compound & space group & functional & density of states within about 0.4 eV of the Fermi level [states/eV per atom] & energy of mixing from Bi2OS2 and Sc2OS2 in the P4/nmm structure [meV/atom] \\
\hline
Sc7BiO4S8 & I4mm & rev-vdW-DF2 & 0.170 & 42.48 \\